Compound, Case, Functional, Remark, "Infrared intensity (per cell, field normal to the surface) [km/mol]"
low-cristobalite SiO₂(101) (single-silanol coverage: 4.9 nm⁻²), "band of the O-H stretch of weakly hydrogen-bonded OH bonded to Si (the higher in wavenumber of 2 such; 2 modes per cell) at the reacting site after the step Sn-O-H* + HfCl4 → Sn-O-HfCl3* + HCl (earlier: SnCl4 binds at O-H and loses Cl as HCl, then H2O replaces the grafted group's Cl with OH, releasing HCl (three times)), supercell cross-section 1.6 nm²", r2SCAN+rVV10, not checked against measurements; the product may have lower forms, 27